GGA-PBEsol run on CaMg2O6W (R3, no. 146) finished: CBM effective mass = 2.52 m0
HSE run on Cd7S3SeTe3 (R3m) finished: CBM effective mass = 0.13 m0
optB88-vdW run on F2GaO6ScSe2 (Pm, no. 6) finished: CBM effective mass = 0.70 m0
rVV10 run on CdPb2I6 (C2/m) finished: CBM effective mass = 0.35 m0
HLE16 run on Li2SSe2Si (Cmc21, no. 36) finished: CBM effective mass = 1.27 m0
HISS+SOC run on ordered SnZnS0.5Se1.5 (R3m, no. 160) finished: CBM effective mass = 0.74 m0
WC run on AlKS2 (R-3m, no. 166) finished: CBM effective mass = 0.39 m0
AM05 run on Pb4S4SeZn (R3m, no. 160) finished: CBM effective mass = 0.89 m0
r²SCAN run on N8Sn5Zr (R-3m, no. 166) finished: CBM effective mass = 0.14 m0
TASK run on AgH6NaPt (P312, no. 149) finished: CBM effective mass = 0.60 m0
SCAN run on Ag2Se2Sr (P-3m1, no. 164) finished: CBM effective mass = 0.13 m0
GGA-PBEsol run on Cd3Se5TeZn3 (P3m1, no. 156) finished: CBM effective mass = 0.07 m0
AK13 run on half-Heusler IrSnTa finished: CBM effective mass = 0.29 m0
r2SCAN+D3(BJ) run on ordered CsNa0.5Li0.5Te0.5Se0.5 (I212121, no. 24) finished: CBM effective mass = 0.27 m0
AM05 run on Al2InNP2 (Imm2, no. 44) finished: CBM effective mass = 0.16 m0
PBEsol+D3 run on BaPbF6 (R-3) finished: CBM effective mass = 0.73 m0
MVS run on Li2TlAsO4 (I-42m) finished: CBM effective mass = 0.70 m0
GGA-PBEsol run on BaLaNaS3 (Cmcm) finished: CBM effective mass = 0.62 m0
r²SCAN run on ordered AgGa0.5Al0.5O2 (P-3m1, no. 164) finished: CBM effective mass = 0.41 m0
r²SCAN run on BaNb2O6 (C2/m, no. 12) finished: CBM effective mass = 1.10 m0
r²SCAN run on C2O4RbS2Sc (P-1, no. 2) finished: CBM effective mass = 1.07 m0
GGA-PBEsol run on BeTe5Zn4 (I-4m2, no. 119) finished: CBM effective mass = 0.11 m0
GGA-PBEsol run on AlBeInSe4 (I-4, no. 82) finished: CBM effective mass = 0.20 m0
GGA-PBEsol run on AuNaSe2Sn (P2/c, no. 13) (remark: doubtful: the gap is so narrow that the bands may be inverted) finished: CBM effective mass = 0.28 m0
GGA-PBEsol run on CaO3Pb (C2/m, no. 12) finished: CBM effective mass = 0.30 m0
TPSS run on Al3NP2 (P3m1, no. 156) finished: CBM effective mass = 0.19 m0
HSE run on BiK2SSe3Y (Pm, no. 6) finished: CBM effective mass = 0.34 m0
GGA-PBEsol run on BiKO6Sn2 (P4mm, no. 99) finished: CBM effective mass = 0.26 m0
BLYP run on CdZn3Sn2O8 (R-3m) finished: CBM effective mass = 0.18 m0
r²SCAN run on Cs2F5Mo (P4/mmm, no. 123) (remark: not the ground state) finished: CBM effective mass = 0.76 m0
WC run on Cu2MgS2Se2Si (C2, no. 5) finished: CBM effective mass = 0.17 m0
r²SCAN run on MgN4WZn2 (I-42m, no. 121) finished: CBM effective mass = 0.65 m0